Simulation summary

* first saddle point along the reaction coordinate for Al–Sb cleavage by OH⁻ in water (AlSb modeled as an Al(OH)₂(H₂O)-SbH₂ cluster), 3 further explicit waters, etchant at 1 mol/L, hydrolysis; at this point: Al-Sb breaks: ωB97M-V/SMD//B3LYP-D4 WBI of the Al–Sb bond to the leaving group 0.24, IAO-derived charge of the aluminum center 1.44 e, intrinsic atomic orbital (IAO) charge of the departing antimony -0.51 e